Simulation summary

According to PBEsol, a (001)-oriented lutetium dodecaboride surface (Fm-3m) (3.7 Å film) has a density of states within about 0.2 eV of the Fermi energy of 0.344 states/eV per atom.
At the PET-MAD-S 1.6 (machine-learned potential) level, CaSc2Pd2 (P4/mbm) shows a V/N of 21.2 Å³ per atom.
At the r2SCAN+D4 level, Ag2Cd4Tl2S7Cl (P1) (middle pair) (remark: doubtful: it includes the strain energy of another functional's geometry) shows an E_int of the pair (< 0 for attraction) of -1.209 eV.
According to r2SCAN+D3(BJ)-ATM, a 2D sheet of Sn2Se3Te (Pmn21) (2 layers) has a cleavage energy of 0.25 J/m^2.
At the N12-SX level, a v(Cu)^{0} center in CsCuC2 (P42/mmc) (32-atom cell) (remark: doubtful: differences from other cells or methods may come from unequal k-meshes, smearings or other settings) shows a maximum local spin moment of 0.320 μB.
At the TM level, CuIn2Se3Cl (Cm) (remark: doubtful: it includes the strain energy of another functional's geometry) shows an E_form of -0.52 eV/atom.
According to PBEsol, RhAsP (P21) (remark: without LO-TO splitting) has a highest-frequency Γ mode without LO–TO splitting of 450 cm^-1.
According to HSE06, a (11-20)-oriented VGaO2 surface (R-3m) (8.3 Å film) has a density of states within about 0.2 eV of the Fermi energy of 0.207 states/eV per atom.
According to HSE06, Nb substituting for Ge in Ni2GeO4 (Fd-3m) (1 in 4) has a calculated largest energy gap near the Fermi level of 3.307 eV, a calculated E_LUMO − E_HOMO of 0.211 eV, a net spin magnetic moment per cell of 15 μB and a maximum local spin moment of 1.721 μB.
According to HSE12s, the (100) surface of LuFe2Si2 (I4/mmm) (7.7 Å film) has a density of states within about 0.2 eV of the Fermi energy of 0.351 states/eV per atom, a near-E_F spin polarization of -5.22 % and a maximum local spin moment of 2.910 μB.
At the vdW-DF3-opt1 level, a 2D sheet of Li2TeCl6 (P-31m) (2 layers) shows an ionization energy of 7.41 eV.
According to rMS-RPBEl, Zr4SO3H4Br4 (R3m) (remark: doubtful: it includes the strain energy of another functional's geometry) has an enthalpy of mixing ΔH_mix from the R3m end members ZrSHBr and ZrOHBr of -7.256 meV/atom.
At the HSE06 level, an As(Al) center (13-fold site) in Ti6Ir7Al16 (Fm-3m) (1 in 16) shows a density of states within about 0.4 eV of the Fermi energy of 0.288 states/eV per atom.
According to optPBE-vdW, a (10-10)-oriented MnCu4In surface (P63mc) (12.7 Å film) (remark: doubtful: it includes the strain energy of another functional's geometry) has an E_surf of 1.23 J/m^2.
At the PBEsol level, a Si(Bi) center in rock-salt lutetium bismuthide (Fm-3m) (6.25% Si) shows a density of states within about 0.4 eV of the Fermi energy of 0.182 states/eV per atom.
According to HSE06, Bi3Sb3Te8 (C2/m) has a V/N of 34.3 Å³ per atom.
According to MS0, RbK2H2F (I4/mmm) (remark: doubtful: it includes the strain energy of another functional's geometry) has an E_form of -1.12 eV/atom.
According to rev-vdW-DF2, TiVMo2N4 (P-6m2) has a density of states within about 0.4 eV of the Fermi energy of 0.408 states/eV per atom.
At the PET-OMat-S (machine-learned potential) level, a v(Rh)^{0} center in RhCuZn6 (Pmm2) (32-atom cell, from the pure elements) shows a formation energy E_f of 1.56 eV.
At the PBEsol level, a Ga(Zn) center in La3Pt4Zn4 (C2/m) (1 in 12) shows a substitutional energy of -0.48 eV.
At the TM level, a (111)-oriented YbPb3 surface (Pm-3m) (8.3 Å film) (remark: doubtful: it includes the strain energy of another functional's geometry) shows an E_surf of 0.68 J/m^2.
At the MN12-SX level, a v(Bi)^{0} center in BiAs3 (R-3m) (32-atom cell) shows a density of states within about 0.4 eV of the Fermi energy of 0.223 states/eV per atom.
According to r2SCAN+D3(BJ), ZrSnSSe3 (Pmn21) has a lattice parameter a of 3.755 Å, a cell length b of 6.650 Å, a cell parameter along the c axis of 12.32 Å, a density of 5.171 g cm⁻³, an average nearest-neighbor distance ⟨d_NN⟩ of 2.612 Å and a mean interlayer d-spacing of 6.159 Å.
According to HSE06, a (100)-oriented TiTa2NbC4 surface (I-4m2) (11.0 Å film) (remark: doubtful: it includes the strain energy of another functional's geometry) has an E_surf of 1.77 J/m^2.
At the LDA level, Mg2La4HgSn (Pmmm) shows an E_form of -0.41 eV/atom.
At the HSE06 level, a Pt(Cu) center (9-fold site) in Sc3Cu4Sn2 (P31m) (1 in 12) shows a density of states within about 0.4 eV of the Fermi energy of 0.436 states/eV per atom.
At the mTASK level, the (11-20) surface of LaScSe2 (R-3m) (11.9 Å film) shows an E_vac − E_F of 1.54 eV.
At the PBEsol level, a (11-20) film of NaTiS2 (about 10 Å thick, with Li for the outermost Na) shows a maximum local spin moment of 0.252 μB.
At the PBEsol level, a Rh(i)^{0} center in Ba4RhO (P2/m) (24-atom cell, from the pure elements) shows a formation energy E_f of 0.15 eV.
According to PBEsol, a Ge(i)^{0} center in La4Ge3 (I-43d) (28-atom cell) has a density of states within about 0.4 eV of the Fermi energy of 0.626 states/eV per atom.
According to LDA, a (100)-oriented CaGa2SiN4 surface (I-42m) (9.8 Å film) has a calculated direct gap E_g,dir of 0.487 eV.
At the r2SCAN+D3(BJ)-ATM level, a v(Sb)^{0} center in Sc2SbTe (R-3m) (28-atom cell, from the pure elements) shows a formation energy E_f of 3.75 eV.